ordered Mg₀.₂₅Cd₀.₂₅Zn₀.₅Se (No. 25) by PET-OMat-S (machine-learned potential) (remark: without LO-TO splitting) => top optical phonon 308 cm-1
CuIn₂ (No. 225) by MS2 => energy of formation -0.07 eV/atom
Cu₂In₄PSbTe₄ (No. 21) by PBEsol => energy of formation -0.18 eV/atom
CaPtSn (No. 129) by HSE06 => lowest optical phonon at the zone centre (negative if imaginary) -29.50 cm⁻¹